Calculated properties

| compound | symmetry | method | remark | E$_{form}$ [eV per atom] | lab value |
|---|---|---|---|---|---|
| zinc aluminate spinel | Fd$\bar{3}$m | LDA | doubtful: it includes the strain energy of another functional's geometry | -3.17 | formation enthalpy = -2067 kJ/mol (cubic) |
| Ni3Pb2S2 | R-3m | PBE | - | -0.33 | - |
| Ga$_3$ScCdMgO$_8$ | R3m | PBEsol | - | -2.25 | - |
| Sr2ZrRuO6 | I4/m | PBEsol | - | -2.67 | - |
| Ti2Hf2VN5 | I4mm | RPBE | doubtful: it includes the strain energy of another functional's geometry | -1.35 | - |
| barium strontium lead oxide BaSrPb$_2$O$_6$ | Imm2 | r2SCAN | doubtful: it includes the strain energy of another functional's geometry | -1.95 | - |
| Li-Pb-Sn compound Li$_2$PbSn | P4/mmm | rVV10 | doubtful: it includes the strain energy of another functional's geometry | -0.29 | - |
| PbAl2SnO6 | I-42m | MACE-MPA-0 (machine-learned potential) | - | -2.10 | - |
| Na2MoO4 | Fd-3m | r2SCAN | doubtful: it includes the strain energy of another functional's geometry | -2.25 | formation enthalpy = -1468.1 kJ/mol, or -2.1737 eV/atom (298 K) |
| barium hafnium aluminum carbide Ba$_3$Hf$_3$Al$_2$C$_2$ | P$\bar{4}$m2 | PET-OMat-S (machine-learned potential) | - | 0.30 | - |
| Re4S3Se3Te2 | Pm | SCAN | doubtful: it includes the strain energy of another functional's geometry | -0.16 | - |
| La$_2$Cl$_3$Br$_3$ | Pm | PET-MAD-S 1.6 (machine-learned potential) | - | -2.63 | - |
| GaIn$_2$PAs$_2$ | Imm2 | MACE-MPA-0 (machine-learned potential) | - | -0.27 | - |
| Cs2AgAsBr6 | P4/mmm | revTPSS | doubtful: it includes the strain energy of another functional's geometry | -1.05 | - |
| Cd-Bi compound Cd$_2$Bi | P6/mmm | PET-OMAD-S (machine-learned potential) | - | 0.10 | - |
| titanium tungsten chromium carbide TiWCr$_2$C$_2$ | P4mm | SevenNet-0 (machine-learned potential) | - | -0.40 | - |
| L11 CoPt | - | optB86b-vdW | not the ground state; doubtful: it includes the strain energy of another functional's geometry | 0.03 | CoPt (P4/mmm): formation enthalpy = -26.8 kJ/mol (ordered) |
| La-Mn-Ag compound LaMn$_2$Ag$_3$ | P6/mmm | revPBE | doubtful: it includes the strain energy of another functional's geometry | 0.09 | - |
| HZO | P$\bar{4}$m2 | LDA | - | -3.82 | - |
| FeCo4Ni3 | P-4m2 | PET-OMat-S (machine-learned potential) | - | -0.02 | - |
| B$_2$PSb | P3m1 | PBEsol | - | 0.14 | - |
| In$_4$SiO$_8$ | C2/m | r2SCAN | - | -1.92 | - |
| strontium zinc vanadium oxide SrZnVO$_4$ | I4mm | PBE | - | -2.06 | - |
| lead tin selenide Pb$_4$SnSe$_5$ | I4/mmm | SevenNet-l3i5 (machine-learned potential) | - | -0.54 | - |
| Re$_3$MoS$_4$Te$_4$ | R3m | r2SCAN | - | -0.52 | - |
| gold carbide Au$_4$C$_3$ | R$\bar{3}$m | PBE | - | 1.60 | - |
| cobalt platinum silicide Co$_3$PtSi$_4$ | R3 | r2SCAN | doubtful: it includes the strain energy of another functional's geometry | -0.38 | - |
| indium aluminum nitride In$_5$AlN$_6$ | Cm | PET-MAD-S 1.6 (machine-learned potential) | - | -0.34 | - |
| CSi$_2$ | P3m1 | rev-vdW-DF2 | doubtful: it includes the strain energy of another functional's geometry | 0.22 | - |
| eta-Sn$_4$Au | Ccce | PBEsol | - | -0.13 | Sn4Au (η, Aea2): formation enthalpy = -38.7 kJ/mol, or -0.0802 eV/atom (273 K) |
| In2GaN2As | Imm2 | SCAN | doubtful: it includes the strain energy of another functional's geometry | -0.15 | - |
| Ga$_4$Se$_3$S | P3m1 | LDA | - | -0.63 | - |